DFT results

## reaction InI$_3$(g) + e⁻ → InI$_2$(g) + I⁻(g)
PBE0-D3(BJ)//ωB97X-D3(BJ) results
remark: not checked against measurements
thermodynamic threshold (T = 0 K): -0.43 eV

## amorphous SiO$_2$ with 4.1×10¹⁴ OH/cm², reaction O-H* + Si2Cl6 → O-Si(SiCl3)Cl2* + HCl (first ligand exchange; SiCl3 = trichlorosilyl), 1.45 nm² simulation cell
transition-state theory on HSE06-D3(BJ)//r2SCAN+rVV10 results
remark: r2SCAN+rVV10 missed its lab check on barriers; one patch of a glass that a learned potential made
log₁₀ of the first-order rate constant for reaction from the adsorbed state, in s⁻¹, at 300 °C: 3.4
log₁₀ of the first-order rate constant for reaction from the adsorbed state, in s⁻¹, at 400 °C: 4.6

## gas-phase dissociative electron attachment e⁻ + MoCpBr → MoBr⁻ + Cp
B2GP-PLYP-D3(BJ)//ωB97X-D3(BJ) results
remark: not checked against measurements
thermodynamic threshold (T = 0 K): 2.88 eV

## non-crystalline InGaZnO$_4$ formed by cooling at 3 kelvin per picosecond, Zn atom (neighbours O at 1.94, 1.98 and 2.02 Å; nearest metal Ga at 2.84 Å; 2.06 Å from the defect) at an O vacancy holding one H (charge 0; as H on metal; the missing O was bonded to 1 In, 1 Ga and 2 Zn; nearest metals Ga at 1.8 Å, Zn at 2.1 Å, In at 2.4 Å, Zn at 2.5 Å and Ga at 3.5 Å)
r2SCAN results
remark: not checked against measurements; a learned potential made the glass; it may ionize in a larger cell; the isotropic part lacks core polarization; this form is never the stable one in HSE06
isotropic part of the ⁶⁷Zn hyperfine interaction: 213 MHz
⁶⁷Zn hyperfine coupling A$_{xx}$ (smallest-magnitude principal value): 203 MHz
intermediate-magnitude principal value of the ⁶⁷Zn hyperfine tensor: 205 MHz
largest-magnitude ⁶⁷Zn A-tensor principal component: 232 MHz

## BH$_2$N(C(CH$_3$)(NCH$_3$))(CH$_3$) adsorbed on the Co(0001) surface
rev-vdW-DF2 results
nearest surface Co distance from adsorbate B: 2.05 Å
nearest surface Co distance from adsorbate H: 1.71 Å
nearest surface Co distance from adsorbate N: 2.02 Å
B–H bond distance in the adsorbate: 1.29 Å
B–N bond distance in the adsorbate: 1.52 Å
maximum N–C bond distance in the adsorbate: 1.48 Å

## the reaction AlH3(N(CH3)3)* → AlH3* + N(CH3)3* on Mo(110) precovered with 10.7 F per nm², 1.12 nm² cell
RPBE//rev-vdW-DF2 results
remark: the layer has a lower arrangement that the search missed; the barrier may be too high, as the path starts above the reactants' lowest state; the layer rearranges into a higher form than its reference, and a lower one may exist; only an estimate, as no saddle converged
transition-state energy referenced to the vapor-phase reactant: -0.41 eV

## clean W(110) surface, reaction Hf(OtBu)4 → C16H35HfO4* + H* (by C-H scission; Hf(OtBu)4 = tetrakis(tert-butoxo)hafnium) at a full inhibitor layer of acetylacetone (enol) (bound by Hacac → C5H7O2* + ½ H2; 2.7 per nm²), less one molecule per cell,, 10 Pa gas pressure, 1.48 nm² cell
transition-state theory on r2SCAN+rVV10 results
remark: not checked against measurements; assumes that the H is carried off; with estimated vibrations
common logarithm of the net per-site reaction rate in s⁻¹ at 150 °C, competition from other reactions ignored: 0.0
common logarithm of the net per-site reaction rate in s⁻¹ at 250 °C, competition from other reactions ignored: -1.4
common logarithm of the net per-site reaction rate in s⁻¹ at 350 °C, competition from other reactions ignored: -2.3

## gaseous SiCpF3, name: (cyclopentadienyl)trifluorosilane
binary-encounter-Bethe (BEB) theory on Hartree-Fock orbitals with an ωB97M-V threshold results
remark: not checked against measurements
total ionization cross section at an incident electron energy of 10 eV: 0.184 Å²
total ionization cross section at an incident electron energy of 12 eV: 0.626 Å²
total ionization cross section at an incident electron energy of 15 eV: 1.48 Å²
total ionization cross section at an incident electron energy of 20 eV: 3.69 Å²
total ionization cross section at an incident electron energy of 30 eV: 8.35 Å²
total ionization cross section at an incident electron energy of 50 eV: 12.9 Å²

## wurtzite GaN (space group P6$_3$mc, no. 186), $\mathrm{Mn_{Ga}}$-$\mathrm{v_{Ga}}$ complex, M$_{tot}$ = 5 μ_B at q = 0, M$_{tot}$ = 4 μ_B at q = -1
DD-r2SCAN results
remark: the spin is unsure; the carrier changes its orbital on the way; such barriers missed their lab check, and real ones can be far lower
ΔE$_b$ for e⁻ capture (Marcus), initial charge state 0: 0.78 eV
E$_b$ (Marcus), hole capture, q = -1: 0.51 eV

## gas-phase reaction e + RhBr(CO) → CO⁺ + RhBr + 2e
ωB97M-V//ωB97X-D3(BJ) results
remark: not checked against measurements
thermodynamic threshold (T = 0 K): 15.85 eV

## wet-etch step in which HF in water breaks the Si-O bond of the SiO$_2$ cluster model Si(OSiH$_3$)(OH)$_2$-OSiH$_3$, 2 extra explicit H2O, [etchant] = 1 M, associative pathway
ωB97M-V/C-PCM//B3LYP-D4 results
remark: this method missed its lab check; in ωB97M-V/SMD it lies below a neighboring minimum, so is no barrier from that side
TS2 free energy referenced to the free reactants (H-transfer step, T = 25 °C): 53.8 kJ mol⁻¹

## Mn (single atom) / free-standing 1L h-BN with tetravacancy (1 B + 3 adjacent atoms missing), adsorbed state, 68-atom supercell of the sheet
HSE06+rVV10 on r2SCAN+rVV10 geometries results
E$_{HOMO}$ − E$_{vac}$ (atom side): -3.45 eV
LUMO energy relative to the vacuum level on the atom's side: -2.18 eV

## product complex for Si(CH$_3$)$_3$(OCH$_3$) + HOSiH$_2$OSiH$_2$OH → Si(CH$_3$)$_3$(OSiH$_2$OSiH$_2$OH) + CH$_3$OH in the gas phase, singlet; path: proton relay through the neighboring OH; second reactant: a molecular model of a pair of neighbouring silanols; surface modeled: silica
r2SCAN-D4//ωB97X-D3(BJ) results
remark: not checked against measurements
relative enthalpy ΔH at 298 K (isolated reactants taken as zero): -67.1 kJ mol⁻¹

## O adatom overlayer on Al/Sc-terminated Al$_3$Sc(111), periodic surface cell of 1.16 square nanometres
r2SCAN+rVV10//rev-vdW-DF2 results
remark: not checked against measurements
E$_f$ per adsorbate at 0.9 nm⁻² (average, referenced to O$_2$(g)): -4.75 eV
E$_f$ per adsorbate at 13.8 nm⁻² (average, referenced to O$_2$(g)): -5.02 eV

## beta-Si$_3$N$_4$, point defect $\mathrm{Ti_{Si}}$, charge -1, spin 1/2, about Cs symmetry, nucleus: Si with 4 N at 1.68 to 1.76 Å, 3.0 Å from the atom with the most spin, mean of 2 alike
r2SCAN on HSE06 geometries results
remark: the isotropic part lacks core polarization
Si-29 contact hyperfine constant: -20.3 MHz
anisotropic HF interaction constant b for ²⁹Si (defined by A∥ = a + 2b): 0.62 MHz

## hydroxylated monoclinic ZrO$_2$($\bar{1}$11) facet bearing 4.5 bridging OH groups per square nanometer, inhibitor layer of acetylacetone (enol) (bound by Hacac + OH* → C5H7O2* + H2O), 1.33 nm² periodic slab model
r2SCAN+rVV10 results
remark: this method missed its lab check on layers' densities and losses
saturation coverage θ$_{sat}$ (filled until no sites remain or further molecules gain over 1.0 eV less than the first): 3.0 molecules per nm²